polar orthorhombic (Pca21) ZrO₂ with Ge on 6.25% of the cation sites, (111) film, ε_xx = ε_yy = -1%, single SQS cell (Zr₃₀Ge₂O₆₄); r²SCAN+rVV10; mean Bader charge of Ge: 2.52 e; mean Bader charge of Zr: 2.69 e; mean Bader charge of O: -1.34 e